Zr2SnPtSe8 in P3m1
functional: rVV10
incompressibility: 38 GPa

SnGe3SeTe3 in #6, under biaxial strain of -1% in the (001) plane
functional: rVV10
volume per atom: 29 A^3/atom

GaAl2N3 in #129, at p = 10 GPa
functional: r²SCAN
ΔV/V: -3.441 %

Ti3ZnAl2 in #65
functional: HSE06
theoretical E_gap: 0.0 eV

Ca2Rh3Sb in R-3m
functional: r²SCAN
ρ: 7.424 g cm⁻³
average nearest-neighbor distance: 2.779 Å
cell parameter a: 5.627 Å
length of lattice vector c: 12.49 Å
average nearest-neighbor distance at the 6-coordinate Sb site: 2.641 Å

YNi2Ge in #166
functional: HSE06
incompressibility: 109 GPa

Cu3AlS4 in #121, uniaxial strain ∥ [001]: +1.5%
functional: PBEsol
remark: without LO-TO splitting
highest phonon wavenumber at q = 0 (without LO–TO splitting): 424 cm-1

Ti2Cr in #63, uniaxial strain ∥ [010]: +2.4%
functional: PBEsol
minimum optical phonon frequency ω_min at the Γ point (imaginary modes negative): 117.1 cm-1

CoPdAg2In in #156
functional: PET-OMat-S (machine-learned potential)
volume per atom: 19 A^3/atom

Ba3PbZr2O9 in #164
functional: optB86b-vdW+U
theoretical E_gap: 3.0 eV

In3CrNi2O6 in C2/m
functional: PET-OMat-S (machine-learned potential)
volume per atom: 13 A^3/atom

Sr2Pb4Te5S in #12
functional: LDA
heat of formation: -0.9 eV/atom